First-principles data

We ran transition-state theory on rev-vdW-DF2//r²SCAN+rVV10 on MoCl5 adsorbed on a full inhibitor layer of trimethoxy(propyl)silane (bound by Si(nPr)(OMe)3 + H* → SiC5H13O2* + CH4O; 1.8 per nm²) on O-terminated TiN(111) with 1 ML O on the sites of the next N layer and H on 1/3 of the O atoms (1.62 nm² supercell, gas pressure 10 Pa) (remark: not checked against measurements; each molecule is taken to wait as the bound ion; the adsorbed precursor is ionized, so this holds only at about one per cell; with estimated vibrations) and found that its base-10 logarithm of the equilibrium fractional coverage of the intact adsorbate at 400 °C, without reactions is -2.6.
We ran transition-state theory on optB88-vdW//r²SCAN+rVV10 on WCl5 adsorbed on OH-terminated amorphous HfO2 (6.7 OH nm⁻²) (1.19 nm² supercell, gas pressure 10 Pa) (remark: not checked against measurements; includes a rearrangement of the surface; one patch of a glass that a learned potential made) and found that its base-10 logarithm of the equilibrium fractional coverage of the intact adsorbate at 250 °C, without reactions is 0.0.
When diethyl sulfide adsorbed on OH-terminated amorphous SiO2 (4.1 OH nm⁻²) (1.45 nm² supercell, gas pressure 10 Pa) is calculated with transition-state theory on optB88-vdW//r²SCAN+rVV10 (remark: not checked against measurements; one patch of a glass that a learned potential made; the slab has a lower form), the base-10 logarithm of the equilibrium fractional coverage of the intact adsorbate at 250 °C, without reactions is -1.5.
We ran transition-state theory on r²SCAN+rVV10 on trichloro(propyl)silane adsorbed on clean tungsten (110) surface (1.13 nm² supercell, gas pressure 10 Pa) and found that its base-10 logarithm of the equilibrium fractional coverage of the intact adsorbate at 250 °C, without reactions is -4.5.
We ran transition-state theory on optB88-vdW//r²SCAN+rVV10 on (1-ethyl-1,4-cyclohexadiene)(ethylbenzene)ruthenium adsorbed on a full inhibitor layer of aniline (bound by aniline → C6H6N* + ½ H2; 1.9 per nm²) on bare Ru(0001) (1.57 nm² cell, gas at 10 Pa) (remark: not checked against measurements; with estimated vibrations) and found that its base-10 logarithm of the equilibrium fractional coverage of the intact adsorbate at 250 °C, without reactions is -4.0.
When (cyclopentadienyl)tris(dimethylamido)hafnium adsorbed on a full inhibitor layer of trichloro(propyl)silane (bound by Si(nPr)Cl3 + H* → SiC3H7Cl2* + HCl; 2.6 per nm²) on a-Si3N4 slab terminated by NH2 (4.3 nm⁻²) and NH (4.3 nm⁻²) (1.16 nm² supercell, gas pressure 10 Pa) is calculated with transition-state theory on ωB97M-V//r²SCAN+rVV10 (remark: not checked against measurements; one patch of a glass that a learned potential made; the slab has a lower form; with estimated vibrations), the base-10 logarithm of the equilibrium fractional coverage of the intact adsorbate at 250 °C, without reactions is -7.0.
We ran transition-state theory on HSE06-D3(BJ)//r²SCAN+rVV10 on W(CO)6 adsorbed on a full inhibitor layer of aniline (bound by aniline + OH* → C6H6N* + H2O; 4.5 per nm²), less one molecule per cell, on OH-terminated amorphous Al2O3 (7.2 OH nm⁻²) (1.11 nm² supercell, gas pressure 10 Pa) (remark: not checked against measurements; one patch of a glass that a learned potential made; the slab has a lower form; with estimated vibrations) and found that its base-10 logarithm of the equilibrium fractional coverage of the intact adsorbate at 250 °C, without reactions is -7.8.
We ran transition-state theory on r²SCAN+rVV10 on diethylzinc adsorbed on a full inhibitor layer of aniline (bound by aniline → C6H6N* + ½ H2; 2.6 per nm²), less one molecule per cell, on clean molybdenum (110) surface (1.54 nm² supercell, gas pressure 10 Pa) (remark: not checked against measurements; with estimated vibrations) and found that its base-10 logarithm of the equilibrium fractional coverage of the intact adsorbate at 250 °C, without reactions is 0.0.